Al$_2$Ta$_5$C$_3$ in R$\bar{3}$m was studied in GGA-PBE, where its length of lattice vector a equals 3.100 Å, its lattice constant c equals 49.87 Å, its mass per unit volume equals 11.94 g/cm3, its avg. NN distance r$_{NN}$ equals 2.327 Å, its shortest C nearest-neighbour distance equals 2.183 Å and its maximum distance from C to its first-shell neighbors equals 2.223 Å.

Within GGA-PBEsol, Mn$_3$Mg$_2$LiO$_8$ in R3m is found to have a length of lattice vector a of 5.728 Å, a lattice constant c of 14.51 Å, a mass per unit volume of 4.210 g/cm3, an avg. NN distance r$_{NN}$ of 1.920 Å, a shortest Mn nearest-neighbour distance of 1.890 Å and a maximum distance from Mn to its first-shell neighbors of 1.966 Å.

Within GGA-PBE, carborundum (SiC) in P3m1 (pressurized to 4.5 GPa) is found to have a length of lattice vector a of 3.074 Å, a lattice constant c of 12.57 Å, a mass per unit volume of 3.236 g/cm3 and an avg. NN distance r$_{NN}$ of 1.882 Å. In the lab, SiC (phase not stated) at ambient pressure shows a density of 3200 kg/m³, or 3.2 g/cm³ (filament).

ordered Hf$_{0.5}$Zr$_{1.5}$MoN$_3$ in P$\bar{3}$m1 was studied in GGA-PBEsol, where its length of lattice vector a equals 3.007 Å, its lattice constant c equals 17.23 Å, its mass per unit volume equals 8.956 g/cm3 and its avg. NN distance r$_{NN}$ equals 2.229 Å.

Within GGA-PBEsol, ordered Cd$_{0.5}$Hg$_{0.5}$Te in P$\bar{4}$m2 (pressurized to 1 GPa) is found to have a length of lattice vector a of 4.570 Å, a lattice constant c of 6.445 Å, a mass per unit volume of 7.010 g/cm3, an avg. NN distance r$_{NN}$ of 2.794 Å, a shortest Hg nearest-neighbour distance of 2.800 Å and a maximum distance from Hg to its first-shell neighbors of 2.800 Å.

PtK$_2$H$_4$ in I4/mmm was studied in GGA-PBEsol, where its length of lattice vector a equals 5.669 Å, its lattice constant c equals 7.658 Å, its mass per unit volume equals 3.743 g/cm3 and its avg. NN distance r$_{NN}$ equals 1.977 Å.

Within GGA-PBEsol, TiZr$_2$N$_3$ in P2$_1$/m is found to have a length of lattice vector a of 5.448 Å, a unit cell dimension b of 3.151 Å, a lattice constant c of 7.699 Å, a mass per unit volume of 6.844 g/cm3, an avg. NN distance r$_{NN}$ of 2.183 Å and an angle between the a and c axes of the conventional cell of 90.06 deg.

Within GGA-PBE, NiCo$_5$Ti$_4$ in P4/mmm is found to have a length of lattice vector a of 3.002 Å, a lattice constant c of 14.10 Å, a mass per unit volume of 7.118 g/cm3, an avg. NN distance r$_{NN}$ of 2.527 Å, a shortest Co nearest-neighbour distance of 2.471 Å and a maximum distance from Co to its first-shell neighbors of 3.002 Å.

ZrHf$_2$C$_3$ in Cmcm (under biaxial strain of -1.6% in the (001) plane) was studied in GGA-PBE, where its length of lattice vector a equals 4.597 Å, its unit cell dimension b equals 13.79 Å, its lattice constant c equals 4.704 Å, its mass per unit volume equals 10.78 g/cm3, its avg. NN distance r$_{NN}$ equals 2.294 Å and its shortest C nearest-neighbour distance equals 2.290 Å.

Within GGA-PBEsol, AuCdP$_3$ in C2/m (under biaxial strain of -3% in the (010) plane) is found to have a length of lattice vector a of 6.084 Å, a unit cell dimension b of 15.10 Å, a lattice constant c of 4.702 Å, a mass per unit volume of 7.010 g/cm3, an avg. NN distance r$_{NN}$ of 2.302 Å and a shortest P nearest-neighbour distance of 2.188 Å.

ordered Sn$_{0.25}$Ge$_{0.375}$Si$_{0.375}$ in P3m1 (pressurized to 2 GPa) was studied in GGA-PBEsol, where its length of lattice vector a equals 4.041 Å, its lattice constant c equals 13.38 Å, its mass per unit volume equals 4.735 g/cm3 and its avg. NN distance r$_{NN}$ equals 2.455 Å.

PdPtCoMn in Pmm2 was studied in GGA-PBE, where its length of lattice vector a equals 2.750 Å, its unit cell dimension b equals 3.700 Å, its lattice constant c equals 5.485 Å, its mass per unit volume equals 12.36 g/cm3, its avg. NN distance r$_{NN}$ equals 2.670 Å and its shortest Mn nearest-neighbour distance equals 2.691 Å.